First-principles data

| formula | system | method | remark | energy of the heaped or upright form less the flat-lying form [eV] |
|---|---|---|---|---|
| cluster of 4 Al atoms on the clean Ti termination of TiN(111) | unreacted with the surface | r2SCAN+rVV10 | this method missed its lab check; a larger cell may hold a lower, longer shape; the slab's magnetism may be an artefact | 1.46 |
| 4-atom W nucleus on low-cristobalite SiO2(101) covered with 4.9 NH2 per nm² | unreacted with the surface | GGA-PBEsol | the same calculation in r2SCAN+rVV10 missed its lab check; may include a change of the surface itself; rests on an intact structure that is metastable against reacting with the surface; the surface is metastable, as it has a lower form; the flat form isn't level | 0.72 |